Calculated properties

Crystal; Space group; Functional; Energy of mixing from GaN and GaAs in the F-43m structure [meV/atom]
Ga₂AsN; P-4m2, no. 115; MACE-MPA-0 (machine-learned potential); 296.5